Computed values

* ordered SrPbSi0.5Ge0.5 (space group Pmn21): DFT (PBEsol) computed band gap E_g 0.0 eV
* Sr2Cu3Al6 (space group P-62m): HSEsol+SOC computed band gap E_g 0.0 eV
* Ca3CuN2O (space group P4/mmm): HSE06 hybrid DFT computed band gap E_g 0.0 eV
* Mg7Pd2Ag (space group P3m1), (11-20) surface, 9.2 Å film: r2SCAN+rVV10 computed band gap E_g 0.0 eV